DFT results

NaAg3ZrTe4 [P-43m]; GGA-PBEsol; electron effective mass 1.00 electron masses
O6 Pb2 Ti1 Zr1 [#99]; mBEEF (remark: doubtful: it relaxed to a cell whose proportions differ from the given one's by over 8%); formation energy -2.6 eV per atom
Al1 Cr3 [#225]; PBEsol+DMFT; largest lasting moment of a d shell in the paramagnet 1.529 μB; largest instantaneous moment of a d shell 2.587 μB; mass enhancement of the quasiparticles 2.904
Al1 Cu1 Ru1 [#129], at the lattice parameters of FeCuAl; r²SCAN (remark: without LO-TO splitting); highest zone-center phonon 363 cm⁻¹
Pd2 Sb1 Sc1 [#139]; GGA-PBEsol (remark: doubtful); resistivity from phonons at 300 K (in the basal plane) 82.39 μΩ cm; resistivity from phonons at 300 K (along c) 64.99 μΩ cm; electron-phonon coupling constant λ 0.227; electrons' mean free path at 300 K 9.148 nm
Cs2InGaSe4 [C2]; HSE; formation energy -1.1 eV per atom
AlB2-type CrB2, (11-20) biaxial strain, ε = +0.75%; GGA-PBEsol (remark: without LO-TO splitting); highest zone-center phonon 949 cm⁻¹
Ni1 Pd8 Ru1 V2 [#12], under uniaxial strain of +1.6% in the [010] direction; r²SCAN+SOC; density of states within about 0.4 eV of the Fermi level 1.060 states/eV per atom
Ba3 Ca1 S4 [#65]; mBEEF; formation energy -2.4 eV per atom
Ag1 Ge2 Sr1 Zn1 [#119]; r²SCAN; density 6.471 g/cm³; mean distance to the nearest neighbour 2.723 Å; lattice constant a 4.379 Å; lattice constant c 10.87 Å; mean distance from the Zn site to its 4 nearest neighbours 2.635 Å
Ga1 Ge1 Pt6 [#121]; rev-vdW-DF2; density of states within about 0.2 eV of the Fermi level 0.542 states/eV per atom
Ga2 Mn1 Ni3 [#164], biaxially strained by +1.5% in the (0001) plane, cell otherwise fixed; GGA-PBEsol; lowest optical phonon at the zone centre (negative if imaginary) 90.26 cm⁻¹
Si3 Sn1 [#160]; PET-OMAD-S (machine-learned potential); volume 23 Å³ per atom
Al2 As1 O8 P1 [#65], shear strain of +3.6% between the [001] and [100] directions; HSE; theoretical smallest direct gap 4.116 eV; energy relative to the unstrained cell 8.478 meV/atom; shear stress 8.948 GPa
Ca1 I6 Rh1 Tl1 [#149]; r²SCAN+D3(BJ)-ATM+SOC; volume 40 Å³ per atom
Na2CaO2 [P-3m1]; GGA-PBEsol; static dielectric constant 12